[LDA] 2H-WS2 [P63/mmc], -2.25% uniaxial strain along [11-20] (remark: doubtful): electron effective mass m* = 0.45 m0
[PBE+D3] Na3RbF4 [Imma, orthorhombic], Imma-type order, 50% pairs of dissimilar atoms: electron effective mass m* = 1.05 m0
[PBE0] InScN2 [P-4m2, tetragonal], (001) plane strained biaxially by +1%, remaining dimensions unchanged: computed minimum direct band gap = 3.601 eV
[SCAN] CrTiHfN3 [I4mm, tetragonal]: formation energy per atom = -1.63 eV atom⁻¹
[WC] ScInGaN3 [P3m1, trigonal], -0.8% isotropic strain within the (10-10) plane (remark: doubtful): electron effective mass m* = 0.37 m0
[PBEsol] InGaN2 [Cm, monoclinic], (010) plane strained biaxially by +2.4%, remaining dimensions unchanged: elastic strain energy = 16.13 meV atom⁻¹, average in-plane stress (tensile positive) = 8.277 GPa
[PET-OMAD-S (machine-learned potential)] SnBeTe2 [R-3m, rhombohedral], P = 3 GPa: V/N = 22.9 Å^3/atom
[PBEsol] carrollite (copper cobalt sulfide): average DOS within approximately ±0.4 eV of the Fermi level = 0.458 states/eV per atom
[PBE] NaMn2InTe4 [I-42m, tetragonal], +3% [110] uniaxial strain: cell length a = 6.719 angstrom, c-axis lattice parameter = 12.38 angstrom, ρ = 4.509 g/cm³, average nearest-neighbor distance ⟨dNN⟩ = 2.786 angstrom, shortest Na–neighbor distance in the first coordination shell = 3.050 angstrom, longest Na–neighbour distance in the first coordination sphere = 3.053 angstrom
[GLLB-SC] HgCdSnSe2S2 [C2, monoclinic]: electron effective mass m* = 0.17 m0
[r²SCAN] Cd4HgSe5 [P63mc, hexagonal]: computed E_gap = 0.53 eV
[MACE-MPA-0 (machine-learned potential)] Mo3Ni [Pm-3m] (remark: without LO-TO splitting): highest Γ-point phonon frequency = 203 1/cm
[PBEsol] AlB2P2As [Imm2, orthorhombic], -1% [010] uniaxial strain: longest P–neighbour distance in the first coordination sphere = 2.025 angstrom, avg. transverse strain εT = 0.156 %
[LDA] ZrTi3O8 [Cm, monoclinic], +2.4% isotropic strain within the (100) plane: elastic strain energy = 11.65 meV atom⁻¹, average in-plane stress (tensile positive) = 6.194 GPa
[MACE-MPA-0 (machine-learned potential)] BaSnPb2O6 [P4/mmm]: V/N = 16.0 Å^3/atom
[r²SCAN] GaInSb2 [P3m1, trigonal]: V/N = 32.1 Å^3/atom